Task: estimate the r²SCAN result for (Lu, Ta)-codoped t-HfO$_2$ (P42/nmc) with dopants on 6.25% and 6.25% of cation sites, respectively (fully relaxed Hf$_{28}$Lu$_2$Ta$_2$O$_{64}$ supercell, one special quasi-random structure) (remark: not checked against measurements; the tetragonal cell is distorted, and is tetragonal only on average).
Answer: calculated energy gap (counting any defect levels) 4.35 eV

Q: What does HSE06 on r²SCAN+rVV10 geometries give for wurtzite Al$_{0.67}$Sc$_{0.33}$N doped with Be on 6.25% of cation sites and charge-compensated by vacancies on 2.08% of the N sites (fully relaxed Al$_{29}$Sc$_{16}$Be$_3$N$_{47}$ supercell, one special quasi-random structure) (remark: this method missed its lab check)?
A: The calculated energy gap (counting any defect levels) is 3.20 eV.

Task: estimate the GGA-PBEsol result for layered hexagonal (held flat) AlN with Sc on 33.3% of the cation sites (clamped to the wurtzite phase's (0001) plane at +3% biaxial strain, one quasi-random Al32Sc16N48 cell) (remark: the same calculation in HSE06 missed its lab check).
Answer: calculated energy gap (counting any defect levels) 1.38 eV

Q: What does HSE give for wurtzite Al$_{0.67}$Sc$_{0.33}$N doped with Zn on 12.5% of cation sites and charge-compensated by vacancies on 4.17% of the N sites (fully relaxed Al$_{26}$Sc$_{16}$Zn$_6$N$_{46}$ supercell, one special quasi-random structure) (remark: this method missed its lab check)?
A: The calculated energy gap (counting any defect levels) is 2.16 eV.

Task: estimate the HSE06 on r²SCAN+rVV10 geometries result for Hf,C-codoped wurtzite AlN with 4.17% of the cation sites occupied by Hf and 4.17% of the anion sites by C (zero stress, one Al$_{46}$Hf$_2$C$_2$N$_{46}$ SQS supercell, best unconstrained minimum-energy path found for switching 48 f.u.).
Answer: calculated energy gap (at the transition state) 4.62 eV

Q: What does DFT-LDA give for wurtzite AlN with 16.7% Li and 16.7% Ta on the cation sublattice (fully relaxed Al$_{32}$Li$_8$Ta$_8$N$_{48}$ supercell, one special quasi-random structure) (remark: the same calculation in HSE06 missed its lab check)?
A: The calculated energy gap (counting any defect levels) is 0.89 eV.

Q: What does HSE give for monoclinic (P21/c) HfO$_2$ with La on 12.5% and Ti on 6.25% of cation sites and compensating vacancies on 3.12% of O sites (fully relaxed Hf$_{26}$La$_4$Ti$_2$O$_{62}$ supercell, one special quasi-random structure) (remark: not checked against measurements)?
A: The calculated energy gap (counting any defect levels) is 4.66 eV.

Q: What does r²SCAN+rVV10 give for HfO$_2$ in space group Pca2₁ (No. 29) (polar-phase (011) in-plane lattice, ε$_∥$ = +2%, this phase in its lowest-energy epitaxial orientation) (remark: not checked against measurements)?
A: The calculated energy gap is 4.94 eV.

Q: What does DFT-LDA give for Gd-substituted wurtzite GaN (8.33% cation-site substitution) ((0001) film, biaxial strain ε = 0%, one quasi-random cation arrangement in a Ga$_{44}$Gd$_4$N$_{48}$ cell) (remark: the same calculation in HSE06 missed its lab check; 4f levels left out)?
A: The calculated energy gap (counting any defect levels) is 2.04 eV.

Q: What does HSE06 on r²SCAN+rVV10 geometries give for polar orthorhombic (Pca21) ZrO2 with Ti on 6.25% of the cation sites ((001) film at +1% biaxial strain, one quasi-random Zr30Ti2O64 cell, uniform polarization reversal with oxygen crossing the cation planes, through Pbcm)?
A: The calculated energy gap (at the transition state) is 4.66 eV.

Task: estimate the HSE06 on r²SCAN+rVV10 geometries result for Y,Si-codoped polar orthorhombic (Pca2_1) ZrO$_2$ with Y on 12.5% and Si on 6.25% of the cation sites and compensating vacancies on 3.12% of the O sites (zero stress, single Zr$_{26}$Y$_4$Si$_2$O$_{62}$ SQS, homogeneous polarization switching via Pbcm, O ions crossing the cation planes).
Answer: calculated energy gap (at the transition state) 4.92 eV

Task: estimate the GGA-PBEsol result for Mg-substituted wurtzite BeO (41.7% cation-site substitution) (fully relaxed Be$_{28}$Mg$_{20}$O$_{48}$ supercell, one special quasi-random structure) (remark: the same calculation in HSE06 missed its lab check).
Answer: calculated energy gap (counting any defect levels) 4.63 eV

Task: estimate the HSE06 on r²SCAN+rVV10 geometries result for non-polar orthorhombic (Pbcn) HfO2 with Gd on 12.5% of the cation sites, Ti on 6.25% of the cation sites and compensating vacancies on 3.12% of the O sites (stress-free, one quasi-random Hf26Gd4Ti2O62 cell) (remark: not checked against measurements; 4f levels left out).
Answer: calculated energy gap (counting any defect levels) 4.93 eV

Q: What does GGA-PBEsol give for rutile TiO$_2$ with 2 Ti replaced by Al and 1 oxygen vacancy in a supercell of 8 formula units ((110) film strained to lattice-match MoO$_2$, minimum-energy configuration among those sampled, P1 space group) (remark: not checked against measurements)?
A: The calculated energy gap is 2.44 eV.

Task: estimate the HSE06 on r²SCAN+rVV10 geometries result for polar orthorhombic (Pca21) ZrO$_2$ with Y on 6.25% of the cation sites and Ta on 6.25% of the cation sites (zero stress, single Zr$_{28}$Y$_2$Ta$_2$O$_{64}$ SQS cell, homogeneous polarization switching with polar and spacer layers interchanged) (remark: the band's highest image may be no saddle; another path to the same state is lower).
Answer: calculated energy gap (at the transition state) 5.81 eV

Task: estimate the HSE06 on r²SCAN+rVV10 geometries result for SrHfO$_3$ with the perovskite structure ((001)-oriented film under +2% biaxial strain, Pnma phase) (remark: not checked against measurements).
Answer: calculated energy gap 5.69 eV

Q: What does GGA-PBEsol give for C-doped polar orthorhombic Hf$_{0.5}$Zr$_{0.5}$O$_2$ (Pca2₁) with C on 3.12% of cation sites (fully relaxed Zr$_{16}$Hf$_{15}$CO$_{64}$ supercell, one special quasi-random structure) (remark: not checked against measurements)?
A: The calculated energy gap (counting any defect levels) is 3.64 eV.

Task: estimate the HSE06 on r²SCAN+rVV10 geometries result for the P21/c monoclinic phase of Hf$_{0.5}$Zr$_{0.5}$O$_2$ with Ti dopants occupying 12.5% of cation sites (fully relaxed Hf$_{14}$Zr$_{14}$Ti$_4$O$_{64}$ supercell, one special quasi-random structure) (remark: not checked against measurements).
Answer: calculated energy gap (counting any defect levels) 4.60 eV

Task: estimate the HSE06 on r²SCAN+rVV10 geometries result for Zn/Hf co-doped zinc-blende AlN (8.33% Zn and 8.33% Hf, as fractions of cation sites) (fully relaxed Al$_{40}$Zn$_4$Hf$_4$N$_{48}$ supercell, one special quasi-random structure) (remark: this method missed its lab check).
Answer: calculated energy gap (counting any defect levels) 3.10 eV

Q: What does HSE06 on r²SCAN+rVV10 geometries give for rutile TiO2 with 2 Ga for Ti and 1 O vacancy in 8 formula units (lowest arrangement found, (101) film clamped to the lattice of SnO2, space group P1) (remark: not checked against measurements; for one orientation of the dopants)?
A: The calculated energy gap is 3.82 eV.

Q: What does HSE give for Tb-doped monoclinic HfO$_2$ (P21/c) with Tb on 12.5% of cation sites and charge-compensating vacancies on 3.12% of O sites (fully relaxed Hf$_{28}$Tb$_4$O$_{62}$ supercell, one special quasi-random structure) (remark: not checked against measurements; 4f levels left out)?
A: The calculated energy gap (counting any defect levels) is 5.33 eV.

Q: What does HSE06 on r²SCAN+rVV10 geometries give for ZrO$_2$ (polar orthorhombic Pca2₁) doped with Sc on 6.25% of the cation sublattice and charge-balanced by vacancies on 1.56% of O sites (ε = -3% (biaxial), (001) film, Zr$_{30}$Sc$_2$O$_{63}$ SQS supercell, uniform P reversal, spacer and polar layers trading places)?
A: The calculated energy gap (at the transition state) is 5.23 eV.

Q: What does HSE give for monoclinic (P21/c) Hf0.5Zr0.5O2 with Lu on 12.5% of the cation sites and Nb on 12.5% of the cation sites (stress-free, one quasi-random Hf12Zr12Lu4Nb4O64 cell) (remark: not checked against measurements)?
A: The calculated energy gap (counting any defect levels) is 4.46 eV.

Task: estimate the GGA-PBEsol result for polar orthorhombic (Pca21) HfO$_2$ with Sc on 12.5% of the cation sites and Nb on 12.5% of the cation sites (fully relaxed Hf$_{24}$Sc$_4$Nb$_4$O$_{64}$ supercell, one special quasi-random structure) (remark: not checked against measurements).
Answer: calculated energy gap (counting any defect levels) 3.03 eV

Task: estimate the HSE06 on r²SCAN+rVV10 geometries result for tetragonal (P42/nmc) HfO2 with Ti on 12.5% of the cation sites (clamped to the polar phase's (001) plane at +2% biaxial strain, in its own lowest orientation, one quasi-random Hf28Ti4O64 cell) (remark: not checked against measurements; the tetragonal cell is distorted, and is tetragonal only on average).
Answer: calculated energy gap (counting any defect levels) 5.03 eV

Q: What does GGA-PBEsol give for wurtzite GaN with 12.5% Sr and 12.5% Ti on the cation sublattice (fully relaxed Ga$_{36}$Sr$_6$Ti$_6$N$_{48}$ supercell, one special quasi-random structure) (remark: the same calculation in HSE06 missed its lab check)?
A: The calculated energy gap (counting any defect levels) is 1.11 eV.

Task: estimate the r²SCAN result for polar orthorhombic (Pca21) Hf$_{0.5}$Zr$_{0.5}$O$_2$ with In on 6.25% of the cation sites and Ta on 6.25% of the cation sites (fully relaxed Hf$_{14}$Zr$_{14}$In$_2$Ta$_2$O$_{64}$ supercell, one special quasi-random structure) (remark: not checked against measurements).
Answer: calculated energy gap (counting any defect levels) 4.21 eV

Task: estimate the r²SCAN+rVV10 result for monoclinic (P21/c) Hf$_{0.5}$Zr$_{0.5}$O$_2$ with Y on 6.25% and Ce on 3.12% of cation sites and compensating vacancies on 1.56% of O sites (fully relaxed Zr$_{15}$Hf$_{14}$Y$_2$CeO$_{63}$ supercell, one special quasi-random structure) (remark: not checked against measurements).
Answer: calculated energy gap (counting any defect levels) 2.21 eV

Q: What does HSE06 on r²SCAN+rVV10 geometries give for Y,Gd-codoped polar orthorhombic (Pca2_1) HfO$_2$ with Y on 3.12% and Gd on 3.12% of the cation sites and compensating vacancies on 1.56% of the O sites (zero stress, single Hf$_{30}$YGdO$_{63}$ SQS cell, homogeneous polarization switching with polar and spacer layers interchanged) (remark: another path to the same state is lower; 4f levels left out)?
A: The calculated energy gap (at the transition state) is 5.10 eV.

Q: What does HSE06 on r²SCAN+rVV10 geometries give for a 180° ferroelectric domain wall lying in the (10-10) plane of wurtzite LiI (IDB* (zigzag) inversion domain wall, biaxial strain +3% normal to the polar axis) (remark: not checked against measurements; small changes of the gap are unreliable)?
A: The calculated energy gap (of a single domain, on the supercell's k-mesh) is 5.17 eV, the calculated energy gap (with the walls, on the supercell's k-mesh) is 5.16 eV, the ΔE$_{VBM}$ relative to a single domain is 0.02 eV and the CBM relative to the single-domain CBM is 0.00 eV.

Q: What does HSE06 on r²SCAN+rVV10 geometries give for the P21/c monoclinic phase of Hf$_{0.5}$Zr$_{0.5}$O$_2$ with Ge dopants occupying 6.25% of cation sites (in-plane lattice fixed to the polar phase's (001) plane at 0% biaxial strain, most stable orientation of this phase, one Hf$_{15}$Zr$_{15}$Ge$_2$O$_{64}$ special quasirandom structure) (remark: not checked against measurements)?
A: The calculated energy gap (counting any defect levels) is 5.10 eV.

Q: What does r²SCAN give for Mg-doped, O-deficient tetragonal Hf$_{0.5}$Zr$_{0.5}$O$_2$ (P42/nmc) with Mg on 3.12% of cation sites and compensating vacancies on 1.56% of O sites (in-plane lattice fixed to the polar phase's (111) plane at 0% biaxial strain, most stable orientation of this phase, one Zr$_{16}$Hf$_{15}$MgO$_{63}$ special quasirandom structure) (remark: not checked against measurements)?
A: The calculated energy gap (counting any defect levels) is 4.63 eV.